Compound, Symmetry, Method, Voigt–Reuss–Hill shear modulus [GPa], Modulus of elasticity (Hill average) [GPa], c11 [GPa], c12 [GPa], c13 [GPa]
Li2ThBr6, No. 162, rVV10, 8.40, 21.72, 36.76, 13.12, 8.70